Simulation summary

HISS predicts that a thin film exposing the (010) face of Zr2PtGe (about 8 Å thick (on the ordered crystal's own axes)) has a work function of 3.9 eV. DFT (PBEsol) gives scheelite-type TmVO4 a formation energy of -2.9 eV/atom. MACE-MPA-0 (machine-learned potential) predicts that Ta2RuNiSn2 in I-42d, #122 has a volume of 19 Å³/atom. r²SCAN+SOC gives neutral Sn on the Ge site (Sn_Ge) in Hf2SnGeO8 in Cmm2, #35 (48-atom cell, from the pure elements) (remark: doubtful: it includes the strain energy of another functional's geometry) a formation energy of -0.3 eV. rVV10 gives a 2D form of β-TeI (1 layer) an electron affinity of 5.0 eV. HSE06 hybrid DFT gives Ni substituting for Ti (6-fold site) in TiO in P-62m (1 in 18) a substitution energy of 3.5 eV. r2SCAN meta-GGA predicts that a neutral Po vacancy in La2PoH4 in R-3m (49-atom cell, from the pure elements) has a formation energy of 3.4 eV. DFT-LDA gives a neutral Zn vacancy (6-fold site) in Zn4SnGeO8 in C2/m (28-atom cell, from the pure elements) (remark: doubtful: it includes the strain energy of another functional's geometry) a formation energy of 5.8 eV. HSE06 hybrid DFT gives a neutral N vacancy defect (Vac_N) (next to 3 Sc and 3 Y) in YScN2 in P-3m1, #164 (48-atom cell, from the pure elements) (remark: doubtful: it includes the strain energy of another functional's geometry) a formation energy of 3.6 eV. HSE06 hybrid DFT gives K4Pt2Te3Se in Cm, #8 a formation energy of -1.0 eV/atom. r2SCAN meta-GGA gives a Sr dopant on a Ca site (Sr_Ca) in titanite-type CaGe2O5 in C2/c, #15 (1 in 4) a lattice constant a of 6.592 Å, a lattice constant b of 8.839 Å, a lattice constant c of 6.898 Å, a mean distance from the doped site to its 7 nearest neighbours of 2.513 Å and a change in volume per atom of 1.358 %. DFT (PBEsol) gives CoPt2(110) surface in I41/amd, #141 (8.0 Å film) a work function of 5.0 eV. HSE12 predicts that a 2D form of BSe in R-3m, #166 (4 layers) has an electron affinity of 2.5 eV. mBEEF gives TiRh(010) surface in Cmcm, #63 (9.3 Å film) a density of states within about 0.2 eV of the Fermi level of 0.670 states/eV per atom. r²SCAN-L predicts that a Ga dopant on a B site (Ga_B) (site 1 of 3) in hP12-WB2 (12.5% Ga) has a density of states within about 0.4 eV of the Fermi level of 0.380 states/eV per atom. MVS predicts that Cs2AuCdO in P21/m, #11 has a density of states within about 0.2 eV of the Fermi level of 0.190 states/eV per atom.